At the rev-vdW-DF2//r2SCAN+rVV10 level, the reaction Y-O-H* + Zr(NMe2)4 → Y-O-Zr(NMe2)3* + HNMe2 (next cycle's ligand exchange; following O-H* + YCp3 → O-Y(C5H5)2* + CpH and then O-Y(C5H5)2* + H2O → O-Y(C5H5)(OH)* + CpH and then O-Y(C5H5)(OH)* + H2O → O-Y(OH)2* + CpH; the grafted Y is bonded to three O and one OH of the surface) on α-cristobalite SiO2(101) surface with 4.9 single silanol groups/nm² (in-plane supercell area of 1.63 nm²) (remark: r2SCAN+rVV10 missed its lab check on barriers; a barrierless path may exist; a lower path may exist; a surface group had already gained or lost an atom, unlike in the equation; the starting fragment isn't quite the equation's) shows an activation barrier (from the adsorbed state) of 0.43 eV, a transition-state energy (relative to the separated reactants) of -1.35 eV, a reverse barrier (from the adsorbed products) of 0.84 eV and an overall barrier (largest rise from any state to a later one, desorption included) of 0.87 eV.